Computed values

Fe6 Mn1 Pd1 (P4/mmm, #123) | MACE-MPA-0 (machine-learned potential) | elastic constant C44 115.9 GPa